Crystal, Case, Theory, Remark, Result
an O vacancy with added 2 H near the interface of amorphous SiO2 on amorphous InGaZnO4, 6.4 Å into the amorphous InGaZnO4 from interface 1, hybrid DFT (HSE06), one site in one model; a metastable level; the passivant doesn't stay bonded at the defect; an unsure charge correction; its depth differs with its charge; this method missed its lab check, "E(+3/+2) − E_V, with E_V of amorphous InGaZnO4 1.46 eV"
Al_Ga defect near the interface between amorphous Al2O3 and the amorphous InGaZnO4 beneath it, 2.2 Å into the amorphous InGaZnO4 from interface 1, TASK, one site in one model; includes a wider rearrangement of the stack; the same calculation in HSE06 missed its lab check, "E(+2/0) − E_V, with E_V of amorphous InGaZnO4 0.34 eV"
an O vacancy near the interface of amorphous HfO2 on amorphous InGaZnO4, 1.0 Å into the amorphous InGaZnO4 from interface 1, hybrid DFT (HSE06), one site in one model; a metastable level; the glass itself may hold the carrier; this method missed its lab check, "E(+1/0) − E_V, with E_V of amorphous InGaZnO4 2.56 eV"